Relaxed structures from a DFT study of Ir(acac)3 adsorbed on Ir(211) precovered with 5.5 H per nm²

They can include metastable forms and reference structures, such as a clean host or a free molecule. Learned potentials proposed many of the starting structures, and made any amorphous part.

A slab (C15H31Ir121O6), relaxed in rev-vdW-DF2 with the first 60 atoms held:
173
Lattice="13.643 0 0 -2.7286 13.3674 0 0 0 30" pbc="T T F"
Ir 6.822 0 6
Ir -0.273 1.337 6
Ir 6.276 2.674 6
Ir -0.819 4.01 6
Ir 5.73 5.347 6
Ir -1.364 6.684 6
Ir 5.184 8.02 6
Ir -1.91 9.357 6
Ir 4.639 10.694 6
Ir -2.456 12.031 6
Ir 2.183 0.446 6.788
Ir 8.732 1.782 6.788
Ir 1.637 3.119 6.788
Ir 8.186 4.456 6.788
Ir 1.091 5.792 6.788
Ir 7.64 7.129 6.788
Ir 0.546 8.466 6.788
Ir 7.094 9.803 6.788
Ir 0 11.139 6.788
Ir 6.549 12.476 6.788
Ir 11.187 0.891 7.575
Ir 4.093 2.228 7.575
Ir 10.642 3.565 7.575
Ir 3.547 4.901 7.575
Ir 10.096 6.238 7.575
Ir 3.002 7.575 7.575
Ir 9.55 8.912 7.575
Ir 2.456 10.248 7.575
Ir 9.004 11.585 7.575
Ir 1.91 12.922 7.575
Ir 0 0 8.363
Ir 6.549 1.337 8.363
Ir -0.546 2.674 8.363
Ir 6.003 4.01 8.363
Ir -1.091 5.347 8.363
Ir 5.457 6.684 8.363
Ir -1.637 8.02 8.363
Ir 4.912 9.357 8.363
Ir -2.183 10.694 8.363
Ir 4.366 12.031 8.363
Ir 9.004 0.446 9.151
Ir 1.91 1.782 9.151
Ir 8.459 3.119 9.151
Ir 1.364 4.456 9.151
Ir 7.913 5.792 9.151
Ir 0.819 7.129 9.151
Ir 7.367 8.466 9.151
Ir 0.273 9.803 9.151
Ir 6.822 11.139 9.151
Ir -0.273 12.476 9.151
Ir 4.366 0.891 9.938
Ir 10.914 2.228 9.938
Ir 3.82 3.565 9.938
Ir 10.369 4.901 9.938
Ir 3.274 6.238 9.938
Ir 9.823 7.575 9.938
Ir 2.729 8.912 9.938
Ir 9.277 10.248 9.938
Ir 2.183 11.585 9.938
Ir 8.732 12.922 9.938
Ir 13.338 1.334 10.709
Ir 6.249 2.669 10.716
Ir 12.796 4.009 10.707
Ir 5.698 5.342 10.721
Ir 12.249 6.679 10.714
Ir 5.152 8.011 10.714
Ir 11.704 9.356 10.713
Ir 4.609 10.685 10.706
Ir 11.156 12.024 10.714
Ir 4.064 13.363 10.715
Ir 2.14 0.437 11.464
Ir 8.692 1.774 11.472
Ir 1.599 3.112 11.454
Ir 8.156 4.453 11.459
Ir 1.062 5.792 11.457
Ir 7.604 7.121 11.477
Ir 0.508 8.459 11.465
Ir 7.061 9.795 11.465
Ir -0.034 11.139 11.457
Ir 6.521 12.471 11.458
Ir 11.197 0.893 12.282
Ir 4.095 2.225 12.264
Ir 10.654 3.569 12.273
Ir 3.55 4.915 12.286
Ir 10.106 6.244 12.282
Ir 3.005 7.579 12.329
Ir 9.561 8.914 12.282
Ir 2.458 10.25 12.282
Ir 9.014 11.587 12.277
Ir 1.915 12.905 12.293
Ir 0.024 0.007 13.139
Ir 6.577 1.333 13.149
Ir 13.088 2.687 13.109
Ir 6.01 4.011 13.127
Ir -1.075 5.352 13.118
Ir -1.603 8.034 13.149
Ir 4.916 9.359 13.103
Ir -2.166 10.696 13.132
Ir 4.378 12.018 13.096
Ir 5.48 6.688 13.159
Ir 8.987 0.429 13.775
Ir 1.874 1.795 13.777
Ir 8.431 3.125 13.779
Ir 1.334 4.431 13.759
Ir 7.896 5.776 13.784
Ir 0.814 7.142 13.774
Ir 7.341 8.476 13.783
Ir 0.257 9.814 13.777
Ir 6.792 11.13 13.775
Ir -0.292 12.484 13.775
Ir 4.257 0.894 14.53
Ir 3.719 3.527 14.507
Ir 2.667 8.919 14.547
Ir 10.808 2.221 14.555
Ir 10.276 4.87 14.558
Ir 3.167 6.193 14.608
Ir 9.733 7.557 14.584
Ir 9.169 10.23 14.56
Ir 2.138 11.579 14.606
Ir 8.637 12.901 14.582
H 6.02 1.097 14.824
H 4.911 6.614 14.827
H 11.502 7.928 14.81
H 10.406 13.281 14.802
H 11.015 3.638 15.645
H 11.359 0.949 15.7
H 4.309 2.294 15.675
H 10.29 6.256 15.702
H 9.729 8.97 15.709
H 9.188 11.606 15.714
H 5.282 11.09 16.03
H 0.689 4.279 16.313
C 3.168 10.99 16.403
H -0.518 5.604 16.455
O 3.163 9.582 16.458
H 4.542 12.653 16.467
H -1.145 11.499 16.571
C 4.527 11.573 16.67
H 2.994 4.687 16.801
C 2.876 5.779 16.827
C 1.957 11.688 16.778
H 5.334 4.834 16.88
C 0.4 5.178 16.881
C 1.493 6.201 16.94
H 2.063 12.759 16.997
H 6.098 6.434 17.098
O 1.113 7.39 17.193
H -0.337 12.947 17.197
C 0.775 11.109 17.391
C -0.507 11.88 17.39
C 5.333 5.747 17.49
C 3.993 6.424 17.482
H 4.794 11.387 17.722
H 0.187 4.877 17.923
O 0.742 9.982 17.979
O 3.932 7.518 18.133
Ir 2.32 8.723 18.103
H -1.046 11.725 18.334
H 5.607 5.509 18.529
O 3.394 10.07 19.136
O 1.527 7.84 19.725
C 3.373 10.127 20.422
H 3.972 12.179 20.557
H 5.298 11.017 20.704
C 1.781 8.242 20.921
C 4.253 11.208 20.99
C 2.63 9.301 21.278
H -0.023 7.542 21.83
H 1.321 6.394 21.897
C 1.063 7.459 21.985
H 4.184 11.264 22.082
H 2.729 9.5 22.344
H 1.312 7.81 22.993

A slab (C15H31Ir121O6), relaxed in rev-vdW-DF2 with the first 60 atoms held:
173
Lattice="13.643 0 0 -2.7286 13.3674 0 0 0 30" pbc="T T F"
Ir 6.822 0 6
Ir -0.273 1.337 6
Ir 6.276 2.674 6
Ir -0.819 4.01 6
Ir 5.73 5.347 6
Ir -1.364 6.684 6
Ir 5.184 8.02 6
Ir -1.91 9.357 6
Ir 4.639 10.694 6
Ir -2.456 12.031 6
Ir 2.183 0.446 6.788
Ir 8.732 1.782 6.788
Ir 1.637 3.119 6.788
Ir 8.186 4.456 6.788
Ir 1.091 5.792 6.788
Ir 7.64 7.129 6.788
Ir 0.546 8.466 6.788
Ir 7.094 9.803 6.788
Ir 0 11.139 6.788
Ir 6.549 12.476 6.788
Ir 11.187 0.891 7.575
Ir 4.093 2.228 7.575
Ir 10.642 3.565 7.575
Ir 3.547 4.901 7.575
Ir 10.096 6.238 7.575
Ir 3.002 7.575 7.575
Ir 9.55 8.912 7.575
Ir 2.456 10.248 7.575
Ir 9.004 11.585 7.575
Ir 1.91 12.922 7.575
Ir 0 0 8.363
Ir 6.549 1.337 8.363
Ir -0.546 2.674 8.363
Ir 6.003 4.01 8.363
Ir -1.091 5.347 8.363
Ir 5.457 6.684 8.363
Ir -1.637 8.02 8.363
Ir 4.912 9.357 8.363
Ir -2.183 10.694 8.363
Ir 4.366 12.031 8.363
Ir 9.004 0.446 9.151
Ir 1.91 1.782 9.151
Ir 8.459 3.119 9.151
Ir 1.364 4.456 9.151
Ir 7.913 5.792 9.151
Ir 0.819 7.129 9.151
Ir 7.367 8.466 9.151
Ir 0.273 9.803 9.151
Ir 6.822 11.139 9.151
Ir -0.273 12.476 9.151
Ir 4.366 0.891 9.938
Ir 10.914 2.228 9.938
Ir 3.82 3.565 9.938
Ir 10.369 4.901 9.938
Ir 3.274 6.238 9.938
Ir 9.823 7.575 9.938
Ir 2.729 8.912 9.938
Ir 9.277 10.248 9.938
Ir 2.183 11.585 9.938
Ir 8.732 12.922 9.938
Ir 13.339 1.334 10.708
Ir 6.249 2.668 10.715
Ir 12.797 4.008 10.71
Ir 5.699 5.339 10.714
Ir 12.249 6.679 10.715
Ir 5.152 8.008 10.715
Ir 11.703 9.358 10.714
Ir 4.61 10.684 10.706
Ir 11.157 12.027 10.711
Ir 4.064 13.361 10.716
Ir 2.147 0.44 11.453
Ir 8.691 1.775 11.47
Ir 1.601 3.115 11.455
Ir 8.156 4.451 11.461
Ir 1.064 5.796 11.46
Ir 7.604 7.121 11.478
Ir 0.509 8.461 11.468
Ir 7.06 9.793 11.464
Ir -0.033 11.14 11.455
Ir 6.518 12.47 11.458
Ir 11.198 0.894 12.276
Ir 4.095 2.225 12.264
Ir 10.654 3.569 12.274
Ir 3.547 4.914 12.283
Ir 10.106 6.243 12.281
Ir 3.003 7.583 12.333
Ir 9.559 8.914 12.281
Ir 2.454 10.254 12.285
Ir 9.018 11.586 12.272
Ir 1.914 12.908 12.291
Ir -0.002 0.005 13.114
Ir 13.088 2.681 13.108
Ir 6.009 4.002 13.118
Ir -1.074 5.356 13.124
Ir 5.492 6.671 13.137
Ir 4.926 9.36 13.101
Ir -2.176 10.704 13.13
Ir 4.376 12.016 13.1
Ir 6.579 1.327 13.153
Ir -1.605 8.033 13.152
Ir 8.994 0.429 13.776
Ir 1.857 1.781 13.773
Ir 8.437 3.122 13.781
Ir 1.325 4.434 13.757
Ir 7.903 5.774 13.785
Ir 0.806 7.143 13.774
Ir 7.344 8.474 13.784
Ir 0.234 9.817 13.769
Ir 6.797 11.132 13.777
Ir -0.32 12.495 13.767
Ir 4.245 0.895 14.525
Ir 3.705 3.524 14.506
Ir 10.826 2.209 14.553
Ir 10.281 4.868 14.558
Ir 9.734 7.557 14.585
Ir 2.694 8.968 14.575
Ir 9.177 10.245 14.559
Ir 2.096 11.582 14.598
Ir 8.645 12.903 14.553
Ir 3.207 6.155 14.66
H 6.013 1.094 14.82
H 4.995 6.29 14.797
H 11.505 7.928 14.814
H 3.627 7.683 15.343
H 11.576 0.97 15.622
H 11.025 3.635 15.637
H 9.381 11.663 15.642
H 4.306 2.291 15.666
H 10.294 6.255 15.702
H 9.736 8.974 15.702
H 5.179 11.259 16.128
H 0.59 4.276 16.302
H -0.601 5.618 16.406
C 3.061 11.084 16.449
O 3.103 9.683 16.505
H -1.286 11.44 16.505
H 4.37 12.797 16.531
C 4.391 11.719 16.744
C 1.812 11.736 16.771
H 2.887 4.647 16.878
C 0.303 5.185 16.854
C 2.786 5.739 16.882
C 1.408 6.192 16.925
H 1.862 12.813 16.971
H 5.221 4.759 17.085
O 1.042 7.396 17.12
H -0.531 12.915 17.133
H 5.998 6.358 17.265
C 0.637 11.113 17.349
C -0.668 11.843 17.328
C 3.881 6.389 17.568
C 5.21 5.696 17.656
H 4.636 11.553 17.806
H 0.067 4.898 17.895
O 0.624 9.979 17.929
Ir 2.21 8.737 18.08
O 3.815 7.515 18.163
H -1.215 11.676 18.266
H 5.443 5.499 18.714
O 3.236 10.072 19.171
O 1.376 7.799 19.65
C 3.169 10.1 20.456
H 3.665 12.166 20.716
H 5.052 11.069 20.764
C 1.585 8.182 20.861
C 4.004 11.184 21.079
C 2.409 9.243 21.267
H -0.246 7.494 21.724
H 1.066 6.307 21.753
C 0.837 7.374 21.885
H 3.952 11.168 22.174
H 2.469 9.421 22.34
H 1.084 7.676 22.909

A slab (C15H31Ir121O6), relaxed in rev-vdW-DF2 with the first 60 atoms held:
173
Lattice="13.643 0 0 -2.7286 13.3674 0 0 0 30" pbc="T T F"
Ir 6.822 0 6
Ir -0.273 1.337 6
Ir 6.276 2.674 6
Ir -0.819 4.01 6
Ir 5.73 5.347 6
Ir -1.364 6.684 6
Ir 5.184 8.02 6
Ir -1.91 9.357 6
Ir 4.639 10.694 6
Ir -2.456 12.031 6
Ir 2.183 0.446 6.788
Ir 8.732 1.782 6.788
Ir 1.637 3.119 6.788
Ir 8.186 4.456 6.788
Ir 1.091 5.792 6.788
Ir 7.64 7.129 6.788
Ir 0.546 8.466 6.788
Ir 7.094 9.803 6.788
Ir 0 11.139 6.788
Ir 6.549 12.476 6.788
Ir 11.187 0.891 7.575
Ir 4.093 2.228 7.575
Ir 10.642 3.565 7.575
Ir 3.547 4.901 7.575
Ir 10.096 6.238 7.575
Ir 3.002 7.575 7.575
Ir 9.55 8.912 7.575
Ir 2.456 10.248 7.575
Ir 9.004 11.585 7.575
Ir 1.91 12.922 7.575
Ir 0 0 8.363
Ir 6.549 1.337 8.363
Ir -0.546 2.674 8.363
Ir 6.003 4.01 8.363
Ir -1.091 5.347 8.363
Ir 5.457 6.684 8.363
Ir -1.637 8.02 8.363
Ir 4.912 9.357 8.363
Ir -2.183 10.694 8.363
Ir 4.366 12.031 8.363
Ir 9.004 0.446 9.151
Ir 1.91 1.782 9.151
Ir 8.459 3.119 9.151
Ir 1.364 4.456 9.151
Ir 7.913 5.792 9.151
Ir 0.819 7.129 9.151
Ir 7.367 8.466 9.151
Ir 0.273 9.803 9.151
Ir 6.822 11.139 9.151
Ir -0.273 12.476 9.151
Ir 4.366 0.891 9.938
Ir 10.914 2.228 9.938
Ir 3.82 3.565 9.938
Ir 10.369 4.901 9.938
Ir 3.274 6.238 9.938
Ir 9.823 7.575 9.938
Ir 2.729 8.912 9.938
Ir 9.277 10.248 9.938
Ir 2.183 11.585 9.938
Ir 8.732 12.922 9.938
Ir 6.791 -0.001 10.717
Ir 13.337 1.335 10.707
Ir 6.249 2.67 10.714
Ir 12.797 4.009 10.708
Ir 5.702 5.342 10.718
Ir 12.251 6.677 10.713
Ir 5.153 8.011 10.711
Ir 11.702 9.354 10.714
Ir 4.609 10.688 10.709
Ir 11.155 12.024 10.713
Ir 2.136 0.437 11.461
Ir 8.701 1.776 11.459
Ir 1.599 3.114 11.451
Ir 8.159 4.452 11.461
Ir 1.064 5.793 11.46
Ir 7.614 7.126 11.47
Ir 0.507 8.46 11.467
Ir 7.065 9.797 11.469
Ir -0.042 11.135 11.467
Ir 6.522 12.47 11.463
Ir 11.198 0.895 12.281
Ir 4.094 2.229 12.259
Ir 10.655 3.57 12.274
Ir 3.548 4.918 12.286
Ir 10.111 6.241 12.282
Ir 3.004 7.581 12.325
Ir 9.561 8.912 12.282
Ir 2.454 10.254 12.283
Ir 9.014 11.586 12.282
Ir 1.915 12.908 12.292
Ir 0.015 0.014 13.137
Ir 6.553 1.336 13.128
Ir -0.548 2.682 13.115
Ir 6.008 4.014 13.127
Ir -1.075 5.353 13.122
Ir 5.468 6.677 13.114
Ir 4.927 9.36 13.091
Ir 4.366 12.031 13.095
Ir -1.596 8.022 13.155
Ir -2.147 10.7 13.153
Ir 8.959 0.44 13.77
Ir 1.886 1.791 13.779
Ir 8.412 3.11 13.773
Ir 1.331 4.432 13.756
Ir 7.874 5.781 13.778
Ir 0.823 7.137 13.779
Ir 7.324 8.459 13.781
Ir 0.272 9.799 13.779
Ir 6.782 11.133 13.774
Ir -0.282 12.501 13.775
Ir 4.27 0.904 14.51
Ir 3.733 3.529 14.506
Ir 10.793 2.22 14.551
Ir 10.258 4.864 14.553
Ir 3.228 6.168 14.623
Ir 9.714 7.539 14.58
Ir 2.728 8.951 14.574
Ir 9.155 10.224 14.582
Ir 2.129 11.59 14.602
Ir 8.61 12.913 14.579
H 11.473 7.933 14.813
H 10.909 10.58 14.818
H 10.376 13.255 14.803
H 3.857 7.673 15.192
H 4.505 2.318 15.602
H 10.994 3.637 15.643
H 11.34 0.949 15.703
H 10.275 6.248 15.702
H 9.587 8.917 15.739
H 9.034 11.596 15.739
H 5.267 11.258 16.068
H 0.757 4.285 16.341
C 3.155 11.087 16.421
H -0.444 5.617 16.472
O 3.201 9.686 16.477
H 4.463 12.802 16.454
H -1.186 11.4 16.629
C 4.488 11.728 16.687
H 6.099 6.419 16.794
C 1.914 11.734 16.783
H 3.067 4.682 16.856
C 0.471 5.189 16.902
C 2.951 5.773 16.851
H 5.395 4.799 16.987
C 1.57 6.207 16.954
H 1.966 12.813 16.979
O 1.196 7.403 17.183
H -0.423 12.893 17.204
C 5.431 5.806 17.422
C 0.767 11.106 17.409
C -0.545 11.824 17.423
C 4.076 6.445 17.469
H 4.75 11.579 17.746
H 0.256 4.896 17.946
O 0.786 9.979 18.002
O 4.015 7.554 18.094
Ir 2.389 8.749 18.097
H 5.862 5.78 18.434
H -1.056 11.669 18.383
O 3.455 10.096 19.136
O 1.642 7.812 19.711
C 3.467 10.116 20.423
H 4.04 12.173 20.598
H 5.384 11.026 20.686
C 1.922 8.187 20.909
C 4.343 11.195 21
C 2.763 9.251 21.273
H 0.16 7.405 21.836
H 1.548 6.308 21.863
C 1.251 7.361 21.973
H 4.297 11.222 22.094
H 2.887 9.422 22.341
H 1.504 7.705 22.981

A slab (C15H31Ir121O6), relaxed in rev-vdW-DF2 with the first 60 atoms held:
173
Lattice="13.643 0 0 -2.7286 13.3674 0 0 0 30" pbc="T T F"
Ir 6.822 0 6
Ir -0.273 1.337 6
Ir 6.276 2.674 6
Ir -0.819 4.01 6
Ir 5.73 5.347 6
Ir -1.364 6.684 6
Ir 5.184 8.02 6
Ir -1.91 9.357 6
Ir 4.639 10.694 6
Ir -2.456 12.031 6
Ir 2.183 0.446 6.788
Ir 8.732 1.782 6.788
Ir 1.637 3.119 6.788
Ir 8.186 4.456 6.788
Ir 1.091 5.792 6.788
Ir 7.64 7.129 6.788
Ir 0.546 8.466 6.788
Ir 7.094 9.803 6.788
Ir 0 11.139 6.788
Ir 6.549 12.476 6.788
Ir 11.187 0.891 7.575
Ir 4.093 2.228 7.575
Ir 10.642 3.565 7.575
Ir 3.547 4.901 7.575
Ir 10.096 6.238 7.575
Ir 3.002 7.575 7.575
Ir 9.55 8.912 7.575
Ir 2.456 10.248 7.575
Ir 9.004 11.585 7.575
Ir 1.91 12.922 7.575
Ir 0 0 8.363
Ir 6.549 1.337 8.363
Ir -0.546 2.674 8.363
Ir 6.003 4.01 8.363
Ir -1.091 5.347 8.363
Ir 5.457 6.684 8.363
Ir -1.637 8.02 8.363
Ir 4.912 9.357 8.363
Ir -2.183 10.694 8.363
Ir 4.366 12.031 8.363
Ir 9.004 0.446 9.151
Ir 1.91 1.782 9.151
Ir 8.459 3.119 9.151
Ir 1.364 4.456 9.151
Ir 7.913 5.792 9.151
Ir 0.819 7.129 9.151
Ir 7.367 8.466 9.151
Ir 0.273 9.803 9.151
Ir 6.822 11.139 9.151
Ir -0.273 12.476 9.151
Ir 4.366 0.891 9.938
Ir 10.914 2.228 9.938
Ir 3.82 3.565 9.938
Ir 10.369 4.901 9.938
Ir 3.274 6.238 9.938
Ir 9.823 7.575 9.938
Ir 2.729 8.912 9.938
Ir 9.277 10.248 9.938
Ir 2.183 11.585 9.938
Ir 8.732 12.922 9.938
Ir 13.342 1.332 10.714
Ir 6.246 2.673 10.71
Ir 12.798 4.006 10.709
Ir 5.706 5.343 10.716
Ir 12.25 6.683 10.712
Ir 5.164 8.015 10.714
Ir 11.702 9.352 10.717
Ir 4.61 10.682 10.717
Ir 11.16 12.023 10.714
Ir 4.061 13.362 10.71
Ir 2.149 0.436 11.461
Ir 8.694 1.773 11.45
Ir 1.6 3.111 11.468
Ir 8.158 4.456 11.468
Ir 1.065 5.788 11.458
Ir 7.616 7.129 11.482
Ir 0.513 8.462 11.463
Ir 7.073 9.793 11.467
Ir -0.029 11.132 11.465
Ir 6.506 12.461 11.465
Ir 11.187 0.891 12.261
Ir 4.105 2.231 12.274
Ir 10.642 3.568 12.279
Ir 3.562 4.904 12.273
Ir 10.101 6.231 12.308
Ir 3.021 7.578 12.275
Ir 9.547 8.888 12.318
Ir 2.462 10.246 12.281
Ir 9.014 11.569 12.277
Ir 1.92 12.922 12.281
Ir 6.543 1.339 13.11
Ir -0.513 2.687 13.144
Ir 6.014 4.011 13.13
Ir -1.085 5.358 13.093
Ir 5.473 6.683 13.115
Ir 11.986 8.013 13.125
Ir 4.933 9.345 13.119
Ir -2.177 10.699 13.112
Ir 4.375 12.031 13.14
Ir -2.723 13.364 13.105
Ir 6.787 11.158 13.749
Ir 8.966 0.448 13.774
Ir 1.892 1.769 13.778
Ir 8.423 3.085 13.768
Ir 1.35 4.46 13.772
Ir 7.888 5.755 13.769
Ir 0.78 7.126 13.768
Ir 0.224 9.79 13.775
Ir -0.311 12.469 13.778
Ir 7.346 8.466 13.869
Ir 10.823 2.177 14.52
Ir 3.172 6.218 14.55
Ir 8.641 12.918 14.523
Ir 4.257 0.881 14.556
Ir 3.73 3.546 14.554
Ir 10.352 4.849 14.585
Ir 9.837 7.54 14.636
Ir 2.609 8.875 14.554
Ir 9.214 10.286 14.625
Ir 2.073 11.558 14.581
H 12.547 2.658 14.807
H 3.842 11.927 14.803
H 10.329 9.154 15.336
H 9.684 11.807 15.446
H 4.471 2.307 15.633
H 3.924 4.981 15.623
H 11.444 0.91 15.668
H 3.261 7.627 15.664
H 2.61 10.257 15.707
H 2.072 12.973 15.701
C 7.35 8.466 16.022
H -0.42 6.333 16.113
O 8.223 7.377 16.238
H 5.602 7.239 16.32
H 5.277 8.988 16.328
H -0.492 4.567 16.387
C 11.232 5.582 16.432
C 7.965 9.799 16.392
H 7.199 10.587 16.401
H 7.675 3.011 16.601
O 10.735 6.864 16.587
C 5.991 8.214 16.642
C 10.428 4.41 16.726
C -0.928 5.534 16.674
H 11.006 3.48 16.827
H 9.075 2.172 17.285
C 8.406 3.03 17.431
C 9.148 4.329 17.39
C 8.937 10.032 17.45
H 8.538 12.168 17.437
H 6.081 8.22 17.74
H -0.756 5.711 17.751
O 8.603 5.298 18.001
Ir 9.258 7.193 17.955
O 9.681 9.161 18.016
C 9.088 11.417 18.017
H 10.149 11.697 18.063
H 7.848 2.945 18.372
H 8.705 11.394 19.051
O 7.728 7.604 19.195
O 10.562 6.895 19.468
C 7.835 7.619 20.479
C 10.264 7.036 20.709
H 6.175 8.922 20.839
H 5.784 7.2 20.918
C 8.998 7.368 21.218
C 6.547 7.946 21.184
H -1.435 7.551 21.433
H 11.855 5.818 21.464
C 11.421 6.812 21.645
H 8.91 7.436 22.301
H 6.667 7.969 22.273
H 11.123 6.894 22.696

A slab (C15H31Ir121O6), relaxed in rev-vdW-DF2 with the first 60 atoms held:
173
Lattice="13.643 0 0 -2.7286 13.3674 0 0 0 30" pbc="T T F"
Ir 6.822 0 6
Ir -0.273 1.337 6
Ir 6.276 2.674 6
Ir -0.819 4.01 6
Ir 5.73 5.347 6
Ir -1.364 6.684 6
Ir 5.184 8.02 6
Ir -1.91 9.357 6
Ir 4.639 10.694 6
Ir -2.456 12.031 6
Ir 2.183 0.446 6.788
Ir 8.732 1.782 6.788
Ir 1.637 3.119 6.788
Ir 8.186 4.456 6.788
Ir 1.091 5.792 6.788
Ir 7.64 7.129 6.788
Ir 0.546 8.466 6.788
Ir 7.094 9.803 6.788
Ir 0 11.139 6.788
Ir 6.549 12.476 6.788
Ir 11.187 0.891 7.575
Ir 4.093 2.228 7.575
Ir 10.642 3.565 7.575
Ir 3.547 4.901 7.575
Ir 10.096 6.238 7.575
Ir 3.002 7.575 7.575
Ir 9.55 8.912 7.575
Ir 2.456 10.248 7.575
Ir 9.004 11.585 7.575
Ir 1.91 12.922 7.575
Ir 0 0 8.363
Ir 6.549 1.337 8.363
Ir -0.546 2.674 8.363
Ir 6.003 4.01 8.363
Ir -1.091 5.347 8.363
Ir 5.457 6.684 8.363
Ir -1.637 8.02 8.363
Ir 4.912 9.357 8.363
Ir -2.183 10.694 8.363
Ir 4.366 12.031 8.363
Ir 9.004 0.446 9.151
Ir 1.91 1.782 9.151
Ir 8.459 3.119 9.151
Ir 1.364 4.456 9.151
Ir 7.913 5.792 9.151
Ir 0.819 7.129 9.151
Ir 7.367 8.466 9.151
Ir 0.273 9.803 9.151
Ir 6.822 11.139 9.151
Ir -0.273 12.476 9.151
Ir 4.366 0.891 9.938
Ir 10.914 2.228 9.938
Ir 3.82 3.565 9.938
Ir 10.369 4.901 9.938
Ir 3.274 6.238 9.938
Ir 9.823 7.575 9.938
Ir 2.729 8.912 9.938
Ir 9.277 10.248 9.938
Ir 2.183 11.585 9.938
Ir 8.732 12.922 9.938
Ir 13.343 1.332 10.716
Ir 6.248 2.668 10.715
Ir 12.797 4.006 10.714
Ir 5.702 5.343 10.716
Ir 12.251 6.679 10.716
Ir 5.157 8.017 10.714
Ir 11.705 9.353 10.715
Ir 4.611 10.69 10.716
Ir 11.16 12.025 10.715
Ir 4.065 13.363 10.716
Ir 2.151 0.438 11.461
Ir 8.7 1.776 11.462
Ir 1.603 3.115 11.469
Ir 8.153 4.449 11.462
Ir 1.058 5.784 11.468
Ir 7.607 7.123 11.462
Ir 0.513 8.461 11.461
Ir 7.062 9.797 11.462
Ir -0.032 11.133 11.461
Ir 6.517 12.47 11.463
Ir 11.198 0.894 12.278
Ir 4.103 2.23 12.274
Ir 10.652 3.567 12.278
Ir 3.555 4.904 12.277
Ir 10.107 6.24 12.278
Ir 3.011 7.578 12.274
Ir 9.561 8.914 12.277
Ir 2.466 10.251 12.277
Ir 9.016 11.588 12.277
Ir 1.92 12.924 12.277
Ir 0.006 0.001 13.12
Ir 6.554 1.339 13.121
Ir -0.543 2.675 13.119
Ir 6.006 4.011 13.12
Ir -1.089 5.348 13.119
Ir 5.461 6.687 13.12
Ir -1.632 8.024 13.121
Ir 4.917 9.359 13.121
Ir -2.176 10.696 13.122
Ir 4.371 12.032 13.122
Ir 8.97 0.439 13.779
Ir 1.879 1.774 13.775
Ir 8.424 3.111 13.778
Ir 1.33 4.451 13.802
Ir 7.878 5.787 13.775
Ir 0.786 7.126 13.775
Ir 7.333 8.461 13.779
Ir 0.241 9.797 13.779
Ir 6.788 11.133 13.779
Ir -0.305 12.471 13.779
Ir 3.177 6.224 14.55
Ir 4.268 0.873 14.553
Ir 10.812 2.208 14.554
Ir 3.724 3.545 14.551
Ir 10.265 4.881 14.554
Ir 9.72 7.557 14.553
Ir 2.631 8.891 14.553
Ir 9.176 10.229 14.553
Ir 2.083 11.566 14.553
Ir 8.63 12.901 14.552
H 11.536 0.963 15.634
H 4.464 2.306 15.633
H 10.991 3.637 15.637
H 3.899 4.967 15.626
H 10.431 6.307 15.639
H 3.373 7.658 15.632
H 9.922 8.986 15.626
H 2.83 10.323 15.625
H 9.377 11.663 15.625
H 2.283 13 15.626
H 0.253 1.866 16.188
H 6.481 4.878 16.214
H -0.763 6.461 16.213
H -0.328 4.151 16.522
H 6.364 6.497 16.924
H 0.33 7.691 16.945
H 1.729 1.183 16.964
C 0.861 1.842 17.103
C 0.553 4.341 17.137
C -0.202 6.744 17.114
C 6.594 5.447 17.156
C 1.308 3.211 17.52
H 7.635 5.353 17.488
C 0.762 5.676 17.537
H 0.241 1.413 17.909
H -0.929 6.913 17.927
O 4.412 5.314 18.006
C 5.625 4.916 18.17
O 2.362 3.224 18.255
O 1.716 6.097 18.294
H 7.134 3.782 19.14
C 6.076 4.037 19.17
Ir 2.934 4.85 19.282
C 5.318 3.443 20.186
O 3.575 6.433 20.33
O 4.063 3.633 20.411
O 1.389 4.417 20.487
H 5.506 1.486 21.021
H 7.044 2.396 20.975
C 5.965 2.479 21.142
H 3.515 8.924 21.23
C 2.937 6.871 21.357
H 12.643 4.678 21.539
C 1.082 5.165 21.488
C 1.775 6.309 21.914
C 3.541 8.106 21.966
H 5.776 2.8 22.177
C -0.145 4.71 22.23
H 4.598 7.92 22.204
H 0.008 3.686 22.6
H 1.367 6.819 22.785
H 3.013 8.421 22.873
H -0.386 5.368 23.073
